First-principles data

formula & space group & case & expt. & functional & theoretical band gap [eV] \\
\hline
TlBiSe2 & R-3m & on the lattice of TlBiS2 & - & DFT-PBE & 0.00 \\
PtTe2 & - & nanosheet & - & HSE06@PBE & 1.05 \\
GeSiSb2O & Cc & +2% uniaxial strain along [001], other dimensions held & - & DFT-PBEsol & 0.00 \\
ordered Hf0.5Ti0.5O2 & P-4m2 & - & Hf0.5Ti0.5O2 (orthorhombic, Pbcn): optical gap 3.42 eV (film, annealed, indirect allowed transition, XPS Hf:Ti 0.38:0.62, optical absorption) & DFT-HSE06 & 3.85 \\
HfSnTe4 & I-4 & - & - & LAK & 0.60 \\
ordered Hf0.5Zr0.5SiO4 & I-4m2 & - & - & PBE0@PBE & 7.71 \\
SbBN2 & C2/m & constrained to the AlBN2 lattice & - & DFT (LDA) & 0.00 \\
ordered Ga0.375Al0.625As & P3m1 & ε_biax = +2.4% in the (11-20) plane & - & PBE0@PBE & 2.00 \\